{"compound": "clean (100) surface of TiN", "system": "reaction [C4H11Si]* + Ru(tmm)(CO)3 → [C4H11Si]Ru(tmm)(CO)2* + CO (Ru(tmm)(CO)3 = tricarbonyl(trimethylenemethane)ruthenium) at a full inhibitor layer of butylsilane (bound by SiH3(nBu) → SiC4H11* + ½ H2; 5.6 per nm²), less one molecule per cell,, supercell area of 1.78 nm²", "method": "rev-vdW-DF2//r2SCAN+rVV10", "remark": "not checked against measurements; from a constrained structure, not a true saddle", "ETS relative to the separated reactants [eV]": 4.35, "reaction barrier from the adsorbed state [eV]": 4.81}